Calculations on a single Hf adatom on W(100) with r2SCAN+rVV10 (remark: the slab's magnetism may be an artefact) yield a distance to the nearest W atom (at the easiest hop's saddle) of 2.45 Å, a height above the clean surface's outermost atom (at the easiest hop's saddle) of 1.30 Å, a Bader charge (at the easiest hop's saddle) of 0.78 e and a magnitude of its Hirshfeld spin moment (at the easiest hop's saddle) of 0.00 μB.
With rev-vdW-DF2, we obtain for a single Zn adatom on clean tetragonal W2N(001) (β-Mo2N structure) (remark: the surface is metastable, as it has a lower form) a distance to the nearest W atom (at its lowest site) of 2.70 Å, a height above the clean surface's outermost atom (at its lowest site) of 1.42 Å, a Bader charge (at its lowest site) of -0.12 e and a magnitude of its Hirshfeld spin moment (at its lowest site) of 0.00 μB.